Simulation summary

1. CNH<sub>2</sub>(a) → CNH(a) + H(a) on the Ru(0001) facet: rev-vdW-DF2 (remark: not checked against measurements) energy of reaction with all species adsorbed separately 0.20 eV
2. reaction Mo(C6H6)2* → Mo(cyclo[CCHCHCHCHCH])(C6H6)* + H* on Si-terminated tetragonal MoSi2(112): RPBE//rev-vdW-DF2 (remark: this method puts whole depositions too far uphill) energy of reaction with all species adsorbed separately -1.79 eV
3. NiAl(110) with a terrace Cl coverage of 6.5 nm⁻², etch step *AlCl + *Cl → AlCl2(g) (the Al is an adatom, and takes Cl from the terrace), lateral cell area of 0.92 nm²: rev-vdW-DF2//r2SCAN+rVV10 (remark: not checked against measurements; the open-shell product is less sure) net reaction energy after product desorption 2.68 eV, ΔE<sub>des</sub> of the gaseous product 2.87 eV, desorption energy of the gas-phase product from its most stable adsorbed configuration found 3.16 eV
4. cleavage of hydrogen from surface-bound CoH(PF<sub>3</sub>)<sub>4</sub>, with Co(PF<sub>3</sub>)<sub>4</sub> and H both staying adsorbed, on CoSi<sub>2</sub>(111) terminated by silicon: r2SCAN+rVV10//rev-vdW-DF2 (remark: this method puts whole depositions too far uphill; the surface itself rearranges) energy of reaction with all species adsorbed separately 0.30 eV
5. the reaction Mo((CH3)3CN)(N(CH3)2)2* → Mo(N(CH3)2)2* + (CH3)3CN* on Mo(321): optB88-vdW//rev-vdW-DF2 (remark: this method puts whole depositions too far uphill) energy of reaction with all species adsorbed separately -0.76 eV
6. step MoO(OH)Br<sub>2</sub>* + H* → MoOBr<sub>2</sub>* + H<sub>2</sub>O* on Mo<sub>3</sub>Si(110) with Si termination: optB88-vdW//rev-vdW-DF2 (remark: this method puts whole depositions too far uphill) energy of reaction with all species adsorbed separately 0.24 eV
7. amorphous Ta₂O₅ (OH density 4.7 nm⁻²) bearing the surface product of Mo(CO)₆ → Mo(CO)₅* + CO, reaction Mo(CO)5* + H2 → Mo(CO)4(H2)* + CO, 1.27 nm² cell: r2SCAN+rVV10 (remark: not checked against measurements; one patch of a glass that a learned potential made; the reference surface relaxed to a lower form; the slab has a lower form) ΔE, separated reactants → adsorbed products 0.66 eV, E(separated products) − E(separated reactants) 0.89 eV, energy required to desorb the gaseous product 0.23 eV
8. reaction CH3C* → CH3* + C* on Si-terminated ZrSi2(021) (axes c < a < b): rev-vdW-DF2 (remark: not checked against measurements) energy of reaction with all species adsorbed separately -0.48 eV
9. surface reaction SiBr<sub>3</sub>N(CH<sub>3</sub>)<sub>2</sub>_ads → N(CH<sub>3</sub>)<sub>2</sub>_ads + SiBr<sub>3</sub>_ads on tetragonal WSi<sub>2</sub>(112), Si termination: r2SCAN+rVV10//rev-vdW-DF2 (remark: not checked against measurements) energy of reaction with all species adsorbed separately -1.08 eV
10. reaction WH2Cp2* → WH2(Cp)* + (Cp)* on W(110): r2SCAN+rVV10//rev-vdW-DF2 (remark: this method puts whole depositions too far uphill) energy of reaction with all species adsorbed separately -0.49 eV
11. amorphous HfO<sub>2</sub> with 6.7 OH/nm², reaction O-H* + Hf(MeCp)2Me(OMe) → O-Hf(MeCp)2(OMe)* + CH4 (Hf(MeCp)2Me(OMe) = methoxo(methyl)bis(methylcyclopentadienyl)hafnium) at a full inhibitor layer of butylphosphonic acid (bound by BuPO3H2 + OH* → PC4H10O3* + H2O; 3.3 per nm²), lateral cell area: 1.19 nm²: ωB97M-V//r2SCAN+rVV10 (remark: not checked against measurements; a spectator ligand has slipped on or left its metal; one patch of a glass that a learned potential made; the separated products may be too high) E(separated products) − E(separated reactants) -0.39 eV
12. fluorinated α-Al<sub>2</sub>O<sub>3</sub>(0001) with 15.3 F/nm², ligand transfer F* + Si(CH3)3(NMe2) → NMe2* + SiF(CH3)3, which hands NMe2 to a top Al atom (originally bonded to 3 O and 3 F), lateral cell area of 1.37 nm²: rev-vdW-DF2//r2SCAN+rVV10 (remark: not checked against measurements; a surface atom is also pulled from its site; the product has a lower form) energy of reaction between the separated reactants and the separated products 2.09 eV, ΔE<sub>des</sub> of the gaseous product 0.76 eV
13. reaction HMe-amd* → Me-amd* + H* on Cu(111), HMe-amd: N,N'-dimethylacetamidine, Me-amd: N,N'-dimethylacetamidinate: RPBE//rev-vdW-DF2 (remark: not checked against measurements) energy of reaction with all species adsorbed separately 0.26 eV
14. (0001)-oriented β-Si<sub>3</sub>N<sub>4</sub> covered by NH<sub>2</sub> and NH species at respective areal densities of 6.0 and 6.0 per nm², etch step (*N)2TiF2 + H2O(g) → (*N)TiF2(OH) + *NH (H2O breaking the Ti-N back bond; once the site has reacted with 1 HF; Ti in place of the reacting Si atom; the site also has a dative bond to *NH2), periodic slab with a lateral area of 1.50 nm²: rev-vdW-DF2//r2SCAN+rVV10 (remark: not checked against measurements; other bonds change too) energy of reaction from isolated reactants to product at the most favorable site sampled -1.14 eV
15. the reaction CH2CCH* → CH2CC* + H* on Al/Ir-terminated IrAl(110): rev-vdW-DF2 (remark: not checked against measurements) energy of reaction with all species adsorbed separately 0.57 eV
16. the reaction Ir(CH2CHCH2)(CO)2* → Ir(CH2CHCH2)(CO)* + CO* on Ir(211): RPBE//rev-vdW-DF2 (remark: this method puts whole depositions too far uphill) energy of reaction with all species adsorbed separately -0.87 eV
17. the reaction Si3H8* + Cl* → SiH3SiH2SiH2* + HCl* on Ni/Si-terminated NiSi(010) (axes b < a < c): rev-vdW-DF2 (remark: not checked against measurements; an adsorbate has partly split) energy of reaction with all species adsorbed separately 1.01 eV
18. reaction HI* + F* → HF* + I* on Rh(111): RPBE//rev-vdW-DF2 (remark: not checked against measurements) energy of reaction with all species adsorbed separately -1.96 eV
19. amorphous SiO2 with 4.1 OH per nm², reaction O-H* + SiH2(NEt2)2 → O-SiH2(NEt2)* + HNEt2 (SiH2(NEt2)2 = bis(diethylamino)silane), 1.45 nm² cell: ωB97M-V//r2SCAN+rVV10 (remark: not checked against measurements; one patch of a glass that a learned potential made; the reference surface relaxed to a lower form; the slab has a lower form) ΔE, separated reactants → adsorbed products -1.48 eV, E(separated products) − E(separated reactants) -0.92 eV, energy required to desorb the gaseous product 0.56 eV
20. Mo(NH<sub>2</sub>)Cl<sub>4</sub>* + H* → Mo(NH<sub>2</sub>)Cl<sub>3</sub>* + HCl* on the Mo/N-terminated β-Mo<sub>2</sub>N(001) surface: RPBE//rev-vdW-DF2 (remark: this method puts whole depositions too far uphill) energy of reaction with all species adsorbed separately 1.28 eV
21. reaction Al(CH3)* → Al* + CH3* on Al-terminated Al3Ta(110): optB88-vdW//rev-vdW-DF2 (remark: this method puts whole depositions too far uphill) energy of reaction with all species adsorbed separately -0.09 eV